Crystal & Symmetry & Method & Remark & Result \\
\hline
SnCuTa₆ & Pm3̄ & PBEsol & doubtful: the average over energy may be far from the value at the Fermi level itself, and can even change the other way & average DOS within approximately ±0.2 eV of the Fermi level 1.352 states/eV per atom \\
Ba2ZrFeO6 & Fm-3m & r2SCAN & - & average DOS within approximately ±0.2 eV of the Fermi level 0.158 states/eV per atom; spin polarization near the Fermi level 100 %; maximum local spin moment 3.470 μ_B \\